DFT results

[MS-PBEl] TeSe2 (R-3m) (remark: doubtful: it includes the strain energy of another functional's geometry): energy per atom referenced to the C2 structure = 0.690 meV atom⁻¹